DFT results

Al3Ca2Se6 [No. 12] by DFT (PBEsol) -> calculated VBM–CBM gap 0.0 eV